[r²SCAN] orthorhombic V3Mo2Ru (Cmmm): interband ε2 (3 eV) = 28, interband ε2 (5 eV) = 12
[r²SCAN] BaPtIn5 (P4/mmm): colour CIELAB (L*) = 86, colour CIELAB (a*) = 2, colour CIELAB (b*) = 5, colour CIELAB (C*) = 5
[r²SCAN] orthorhombic Yb2Cu2Al (Immm): nearest neighbours (Cu–Cu) = 2.53 Å, nearest neighbours (Cu–Al) = 2.56 Å, nearest neighbours (Yb–Cu) = 2.95 Å
[r2SCAN+rVV10] Rb2YNpSe4 (P2/m): hole mass (along b) = 0.32 m_e, hole mass (at 18° from the normal to the bc plane) = 9.8 m_e, hole mass (at 18° from c) = 30 m_e
[r²SCAN] monoclinic FeRh3Ir6 (P21/m): calculated band gap = 0.0 eV
[r²SCAN] orthorhombic Y3InGa (Fmm2): mean Bader basin volume (Y) = 19.0 Å³, mean Bader basin volume (In) = 41.0 Å³, mean Bader basin volume (Ga) = 36.4 Å³
[r2SCAN+rVV10] monoclinic LiGa(NH2)4 (P21/c): mean electron mass = 0.47 electron masses
[r²SCAN] cubic GaSi23 (Pm-3n): mean Bader basin volume (Ga) = 19.5 Å³, mean Bader basin volume (Si) = 21.3 Å³
[r²SCAN] trigonal Rb3KAg2H6 (P-3m1): calculated least direct gap = 2.53 eV
[r²SCAN] tetragonal TiRu4Sn3 (I4/mmm): bulk modulus = 209 GPa
[r²SCAN] trigonal BaCaPd2Zn2 (P-3m1): reflectance (450 nm) = 52 %, reflectance (550 nm) = 63 %, reflectance (633 nm) = 60 %, reflectance (650 nm) = 59 %
[r²SCAN] tetragonal Ca2PdAuN (P4/mmm): mean Bader basin volume (Ca) = 13.1 Å³, mean Bader basin volume (Pd) = 22.2 Å³, mean Bader basin volume (Au) = 33.6 Å³, mean Bader basin volume (N) = 13.3 Å³